First-principles data

Sc2Se2Te (space group R-3m), sheet, 1 layer / r2SCAN / E_vac − E_CBM: 4.62 eV
W6Mo (space group P-1) / r2SCAN / DOS near EF (about ±0.4 eV): 0.456 states/eV per atom
Ba4SnPbO8 (space group Cmmm) / PBE / ε(0): 27.6
Nb4AlC3 (space group P63/mmc), silicon-on-aluminum substitution, 25% Si doping / vdW-DF-cx / DOS near EF (about ±0.4 eV): 0.338 states/eV per atom
In4TeSe2S (space group P3m1), zinc-on-indium substitution (site 2 of 4), substituted fraction x = 1/16 / PET-MAD-S 1.6+D3(BJ) (machine-learned potential) / substitutional energy: 0.47 eV
GaAlInP3 (11-20) (space group P3m1), 9.9 Å thick film / HSE06 / computed electronic band gap: 1.69 eV
PtNiGe2 (010) (space group P21/m), 7.2 Å thick film / LDA / surface energy per unit area: 1.81 J m-2
CdZn3S2Se2 (space group P3m1) / PBE (remark: doubtful: it includes the strain energy of another functional's geometry) / ΔEf: -0.68 eV atom⁻¹
K2PdCl6 (111) (space group Fm-3m), 17.2 Å thick film / r2SCAN / ionization potential: 7.19 eV
Y2BiO2 (space group I4/mmm), nitrogen-on-oxygen substitution, at a (001) biaxial strain of -0.75% (ordered structure's axes), site fraction 1/10 / SevenNet-0 (machine-learned potential) / substitutional energy: 3.84 eV
WMoS4 (space group R3m) / PBE+D3(BJ) / unit cell dimension a: 3.155 Å / c: 36.08 Å
Cd5S3SeTe (space group R3m) / Stillinger-Weber (force field) (remark: without LO-TO splitting) / highest-frequency Γ mode without LO–TO splitting: 367 cm-1
α-CsReO4 (001), 11.0 Å thick film / SevenNet-0 (machine-learned potential) / surface energy per unit area: 0.14 J m-2
GeSi2C2Sn (010) (space group Cm), 3.4 Å thick film / PBEsol / surface energy per unit area: 0.94 J m-2
InTe, (110) film, about 13 Å thick, with Hg for the outermost In / PBEsol / average nearest-neighbor distance: 2.982 Å / vertical distance between the top and bottom atoms: 10.95 Å / first-neighbor distance from a substitutional site to the film's host atoms: 3.079 Å
MoVS4 (space group P-6m2), tellurium-on-sulfur substitution (next to 3 Mo), substituted fraction x = 1/16 / SevenNet-l3i5 (machine-learned potential) (remark: doubtful: it includes the strain energy of another functional's geometry) / substitutional energy: 1.14 eV
YAl2Ge2 (space group P-3m1), antimony-on-germanium substitution, substituted fraction x = 1/12 / r2SCAN / unit cell dimension a: 4.284 Å / c: 6.626 Å / average of the 4 shortest interatomic distances from the doping site: 2.724 Å / lattice volume change on a per-atom basis: 2.287 %
Lu2Pt2BiSb (11-20) (space group R3m), 4.6 Å thick film / PBEsol (remark: doubtful) / DOS near EF (about ±0.2 eV): 0.139 states/eV per atom
cubic Laves phase TaCr2, titanium-on-tantalum substitution, 12.5% Ti doping / PBE / DOS near EF (about ±0.4 eV): 0.897 states/eV per atom
Fe2Co2NiPt3 (space group I4mm) / PBEsol / atomic volume: 12.6 A^3/atom
LaPtNiSi2 (space group I4mm), (100) surface, 6.3 Å film / PBEsol / surface energy per unit area: 1.52 J m-2
CuPt-type InAlP2, neutral lithium interstitial defect, 28 atoms/cell / PBEsol / largest displacement of a host atom: 0.069 Å
BaSrHfTiO6 (space group F-43m) / PBEsol+U / computed electronic band gap: 2.57 eV
Li2MnF6 (space group P42/mnm), neutral fluorine vacancy (site 1 of 2), 36 atoms/cell / PBEsol / mean radial displacement of the defect's first coordination shell (positive outward): 0.226 Å / largest displacement of a host atom: 0.387 Å
YSc4N5 (space group C2/m) / PET-OMat-S (machine-learned potential) / K0: 182 GPa
SnSi9 (space group Cm), neutral silicon vacancy (site 6 of 9), Si-rich environment, 30 atoms per supercell / PBE / ΔEf: 3.23 eV
CaMgMn3O8 (space group Cm) / revPBE (remark: doubtful) / mh* (harmonic average over directions): 5.383 mₑ
Ba3TiMoO8 (space group R3m) / PBEsol / unit cell dimension a: 5.900 Å / c: 21.33 Å
TiWGa6 (010) (space group C2/m), 7.6 Å thick film / PBE / E_vac − EF: 4.34 eV
hcp Ir (space group P63/mmc), (10-10) surface, 7.1 Å film / PBE / average nearest-neighbor distance: 2.650 Å / extent of the slab's atomic coordinates along the surface normal: 5.206 Å / shortest nearest-neighbor distance: 2.635 Å
CdBiGaS4 (space group C2) / PBEsol / atomic volume: 25.3 A^3/atom
Y2GaInN4 (11-20) (space group R-3m), 6.7 Å thick film / PBEsol / surface energy per unit area: 1.65 J m-2